DFT results

Within r2SCAN+rVV10 with HSE06 band edges, Mo0.75W0.25Te2 on WSe2 (remark: this method failed a lab check: barrier for holes) is found to have a valence band offset E_v(bottom layer) − E_v(top layer) of -0.201 eV.